Simulation summary

Q: What does GFN1-xTB (tight binding) give for WTi3C4 [R-3m]?
A: The atomic volume is 9.6 Å^3/atom.

Q: What does GFN1-xTB (tight binding) give for InGa2N3 [Cm, monoclinic] (-3% biaxial strain in the (001) plane)?
A: The atomic volume is 13.7 Å^3/atom.